Calculated properties

orthorhombic Hf0.5Zr0.5O2 thin film between (111)-oriented TiN electrodes, with 5.6 additional oxygen atoms per square nanometer, N atom (bonded to 6 Ti at 2.04 to 2.10 Å; 3.0 Å from the defect's centre; 1.1 Å into the electrode from the electrode's outer plane that the polarization points towards) at O on N's site (1.1 Å into the electrode from the electrode's outer plane that the polarization points towards) in a stack by LAK ΔSCF on r²SCAN geometries (remark: atoms' shifts narrowly missed their lab check; one small model of the interface; the oxide has a head-to-head domain wall) -> ΔBE (N 1s, same atom, with defect minus without) 0.21 eV
SiO2 on 4H-SiC(0001) and (000-1), O atom (bonded to 2 Si at 1.59 to 1.63 Å with an angle of 127°; 1.6 Å from the defect's centre; 2.8 Å into the amorphous SiO2 from the interface at the Si face (0001) of 4H-SiC) at a Si dangling bond (backed by three O) (charge +1; 4.3 Å into the amorphous SiO2 from the interface at the Si face (0001) of 4H-SiC) in a stack by HSE06 ΔSCF (remark: atoms' shifts narrowly missed their lab check; one small model of the interface) -> O 1s core-level shift with respect to the mean binding energy in the interior of a-SiO2 without the defect 1.36 eV
clean InN(0001)-2×2 with In adatoms, reaction H2O(g) → OH* + H* (dissociative adsorption; OH goes to the In rest atom and H to the In adatom) at an adatom and the nearest rest atom (bare In and bare In), 1.30 nm² cell by RPBE//r²SCAN+rVV10 (remark: r2SCAN+rVV10 missed its lab check on barriers) -> activation energy from the adsorbed state 0.93 eV, reverse activation energy 1.56 eV
(111)-oriented polar orthorhombic Hf0.5Zr0.5O2 (space group Pca2_1) between short-circuited (0001)-oriented ruthenium electrodes, 6 cation planes thick, ordered alloy, hcp Ru strained to fit the film, abrupt single-domain model, polarization counted from cubic fluorite, with 1/2 O added and 1/2 H added for each outermost cation at its top interface, polarized toward the top interface by TASK on r²SCAN+rVV10 geometries (remark: not checked against measurements; the film became distorted at an interface) -> electric field in the film perpendicular to the interfaces (positive in the polarisation direction) 4.9 MV/cm
Rh(C2H4)2Cp adsorbed on Si-terminated MnP-type RhSi(011) (axes b < a < c) by rev-vdW-DF2 (remark: this method missed its lab check) -> formation energy (against Rh(C2H4)2Cp(g)) -0.96 eV, formation energy E_f with respect to solid rhodium and gaseous CH4 and H2 9.43 eV
gas-phase dissociative ionization e⁻ + Sb(OMe) → Sb + OCH3⁺ (rearranged) + 2 e⁻ by CCSD(T)//ωB97X-D3(BJ) (remark: not checked against measurements) -> thermochemical reaction threshold ΔE(0 K) 9.59 eV
surface reaction Al(CH3)2BrCl(ads) + TiBr3(ads) → Ti(CH3)Br3(ads) + Al(CH3)BrCl(ads) on Al-terminated Al3Ti(110) by r²SCAN+rVV10//rev-vdW-DF2 (remark: this method puts whole depositions too far uphill; may include the slab's own magnetism; the program warned about an electronic state) -> reaction energy with each species adsorbed separately -0.59 eV
atomic Si adsorbed on Mo(110) precovered with 10.7 O per nm², 1.12 nm² cell by rev-vdW-DF2 (remark: the layer has a lower arrangement that the search missed) -> d_min(Si–Mo), adsorbate Si to surface Mo 2.47 Å